DFT results

We ran HSE06 hybrid DFT on CaPtSi3 in I4mm (remark: doubtful: it includes the strain energy of another functional's geometry) and found that its energy of formation is -0.68 eV per atom.